Calculated properties

crystal & space group & theory & remark & net spin moment [μB/atom] \\
\hline
cubic Ca$_{7}$In$_{16}$O$_{32}$Sr & P-43m & r²SCANh & - & 0.00 \\
TaNbSe3 & P21/m & r2SCAN & - & 0.00 \\
GaIr3O8 & Immm & r2SCAN & - & 0.00 \\
triclinic copper(II) trifluoromethanesulfonate (CuC$_{2}$S$_{2}$O$_{6}$F$_{6}$) & P-1 & r²SCAN+U+rVV10 & - & 0.00 \\
orthorhombic GaPY$_{2}$ & Cmcm & HSE06 & - & 0.00 \\
Ca8La8Mn7Fe8TiO48 & P1 & r²SCAN+U & - & 0.76 \\
Ge(SeO3)2 & P21/c & HSE06 & - & 0.00 \\
Co5B2P & I4/mcm & r²SCAN+rVV10 & - & 0.70 \\
triclinic Ag$_{4}$S$_{5}$Te & P1 & r²SCAN+rVV10 & - & 0.00 \\
rhombohedral AgCF$_{3}$O$_{3}$Se & R-3 & r²SCAN+rVV10 & - & 0.00 \\
antifluorite dipotassium telluride & - & r²SCAN+rVV10 & - & 0.00 \\
monoclinic Lu$_{4}$MnS$_{7}$ & C2/m & r2SCAN & - & 0.00 \\
NaLaTi2O6 & Pmn21 & HSE06 & - & 0.00 \\
monoclinic Ag$_{24}$P$_{7}$SbSe$_{32}$ & Cm & r²SCANh & - & 0.00 \\
triclinic Li$_{6}$Nb$_{2}$O$_{7}$ & P-1 & HSE06 & - & 0.00 \\
monoclinic Fe$_{2}$Se$_{3}$V & P2$_{1}$/c & HSE06 & - & 0.00 \\
hexagonal AgAl$_{72}$La$_{23}$ & P-6m2 & r2SCAN & - & 0.00 \\
orthorhombic GeTe$_{4}$U & Cmc2$_{1}$ & r²SCAN+rVV10 & - & 0.00 \\
trigonal Cu$_{2}$EuGe$_{2}$Li & P-3m1 & r2SCAN & - & 0.00 \\
monoclinic CaCrLaMoO$_{6}$ & Pc & r2SCAN & - & 0.10 \\
tetragonal InMg$_{5}$Na$_{2}$Sn$_{2}$ & I4/mmm & r2SCAN & - & 0.00 \\
rhombohedral Pb$_{4}$S$_{3}$Se & R-3m & r²SCAN+rVV10 & - & 0.00 \\
orthorhombic aluminium tetraoxycarbide (Al$_{4}$CO$_{4}$) & Cmc2$_{1}$ & r²SCAN+rVV10 & - & 0.00 \\
tetragonal Cu$_{6}$Si$_{2}$Th & P4/mmm & r2SCAN & - & 0.00 \\
trigonal Bi$_{4}$SnTe$_{7}$ & P-3m1 & r²SCAN+rVV10 & - & 0.00 \\
BaPdO3 & Pm-3m & r2SCAN & the magnetic order is undecided & 0.11 \\
rhombohedral LaNb$_{3}$O$_{12}$Sr$_{3}$ & R3 & HSE06 & - & 0.00 \\
tetragonal Ga$_{8}$IrY$_{2}$ & P4/mmm & r2SCAN & - & 0.00 \\
KTl7S8O24F8 & Cm & HSE06 & - & 0.00 \\
tetragonal BaLa$_{2}$MnO$_{5}$ & P4/mbm & r2SCAN & - & 0.56 \\
B2 RhZn & - & MS2 & - & 0.00 \\
Gd2Ni3Si & P63/mmc & r²SCAN+rVV10 & the magnetic order is undecided & 0.00 \\